Computed values

pristine hexagonal La2O3(0001), C atom (bonded to O and 2 C, and to O of the surface) of intact adsorbed hexafluoroacetylacetone (enol), coverage 0.83 per nm² by r2SCAN on r2SCAN+rVV10 geometries → ground-state q_Bader(C) 1.14 e